1. Li2SrSe2 (P-3m1): PET-OMat-S (machine-learned potential) (remark: without LO-TO splitting) highest phonon wavenumber at q = 0 (without LO–TO splitting) 344 cm-1
2. L12 NbRh3, biaxially strained by -3% in the (110) plane: PET-OMat-S (machine-learned potential) (remark: without LO-TO splitting) highest phonon wavenumber at q = 0 (without LO–TO splitting) 255 cm-1
3. PtSi2 (Pnnm): MACE-MPA-0 (machine-learned potential) (remark: without LO-TO splitting) highest phonon wavenumber at q = 0 (without LO–TO splitting) 419 cm-1
4. Pb2AlTaO6 (Fm-3m, #225), at 3 GPa: SevenNet-0 (machine-learned potential) (remark: without LO-TO splitting) highest phonon wavenumber at q = 0 (without LO–TO splitting) 834 cm-1
5. ScGe2 (scandium digermanide) (Cmcm, #63), biaxially strained by +1% in the (001) plane: hybrid DFT (HSE06) (remark: without LO-TO splitting) highest phonon wavenumber at q = 0 (without LO–TO splitting) 274 cm-1
6. La2O2Te (lanthanum oxytelluride) (P-3m1, #164): hybrid DFT (HSE06) (remark: without LO-TO splitting) highest phonon wavenumber at q = 0 (without LO–TO splitting) 391 cm-1
7. CuInSn (Ima2): DFT (r2SCAN) (remark: without LO-TO splitting) highest phonon wavenumber at q = 0 (without LO–TO splitting) 152 cm-1
8. TaPd (P4/nmm), +3% biaxial strain in the (001) plane, other dimensions held: HISS (remark: without LO-TO splitting) highest phonon wavenumber at q = 0 (without LO–TO splitting) 192 cm-1
9. B19 VPt, uniaxial [001] strain of +3%: MEAM (force field) (remark: without LO-TO splitting) highest phonon wavenumber at q = 0 (without LO–TO splitting) 284 cm-1
10. Si4GeSn3 (Pmm2, #25), biaxially strained by +1.6% in the (010) plane: DFT (r2SCAN) (remark: without LO-TO splitting) highest phonon wavenumber at q = 0 (without LO–TO splitting) 423 cm-1
11. TiRhAs (F-43m): PET-OMAD-S+D3(BJ) (machine-learned potential) (remark: without LO-TO splitting) highest phonon wavenumber at q = 0 (without LO–TO splitting) 260 cm-1
12. Al2Te2BrI (Cm): DFT (LDA) (remark: without LO-TO splitting) highest phonon wavenumber at q = 0 (without LO–TO splitting) 429 cm-1
13. NaLiH4O2BrI (Pm, #6), at 8 GPa: DFT (PBEsol) (remark: without LO-TO splitting) highest phonon wavenumber at q = 0 (without LO–TO splitting) 3330 cm-1
14. Ni3SnN (Pm-3m, #221), biaxially strained by -1.5% in the (111) plane: DFT (r2SCAN) (remark: without LO-TO splitting) highest phonon wavenumber at q = 0 (without LO–TO splitting) 519 cm-1
15. TaRu2Sb (P4/mmm, #123): DFT (PBEsol) (remark: without LO-TO splitting) highest phonon wavenumber at q = 0 (without LO–TO splitting) 211 cm-1
16. SrTeO4 (strontium tellurate) (P2/c, #13): DFT (r2SCAN) (remark: without LO-TO splitting) highest phonon wavenumber at q = 0 (without LO–TO splitting) 803 cm-1